Simulation summary

According to r2SCAN meta-GGA, yttrium monoaluminate (space group R-3c, no. 167) has a theoretical smallest direct gap of 5.71 eV.
At the HSE06 hybrid DFT level, Er2TeS2 (space group Immm, no. 71) (remark: 4f levels left out) shows a theoretical smallest direct gap of 2.84 eV.